Simulation summary

1. ScZrN2 (R-3m): DFT-r2SCAN modulus of elasticity in shear 174 GPa, Young's modulus 419 GPa
2. K3BiS3 (P213), (100) surface: r²SCAN+rVV10 valence band maximum below the vacuum level 4.40 eV
3. Li$_2$CaLuMgGaN$_4$ (P2$_1$/m, monoclinic): DFT-r2SCAN formation energy per atom -1.04 eV per atom
4. Mg$_7$MnO$_8$ (Fm-3m, cubic), ion: Mg, by: vacancy, directions: 1: a learned potential (on structures that it relaxed and DFT didn't) Mg vacancy migration barrier along the lowest-energy path (machine-learning potential) 1.87 eV
5. B20 FeGe (P213), (100) surface, slab: large: RPBE E$_{ad}$ of H using RPBE 0.02 eV, E$_{ad}$ of Cl using RPBE -0.77 eV, RPBE adsorption energy difference E$_{ads}$(H) − E$_{ads}$(Cl) 0.79 eV
6. Cs$_2$CaZrO$_4$ (P2/c, monoclinic), (100) facet: band alignment in G0W0 (on r²SCAN's bands) G₀W₀ ionization energy (IE) of the lowest-energy facet 3.07 eV, EA (G0W0) -1.62 eV
7. Mg$_3$Mo$_4$N$_8$ (P6$_3$/mmc, hexagonal): DFT-r2SCAN ρ 6.14 g/cm^3, decomposition energy (negative if stable) 99 meV atom⁻¹, energy of cohesion 5.24 eV per atom, DOS at E$_F$ 0.29 per eV per atom
8. Sc$_{15}$Hf$_6$Hg$_4$Cd$_2$B$_{36}$ (C2/m, monoclinic): r²SCANh calculated E$_g$ 0.00 eV